The (110) surface of Zr2AuB2 (Cmmm) (12.2 Å film) was studied in PET-MAD-S 1.6 (machine-learned potential), where its surface energy σ equals 2.49 J m-2.
The (10-10) surface of HfNiGe (P63mc) (14.0 Å film) was studied in LDA, where its electron work function equals 4.91 eV.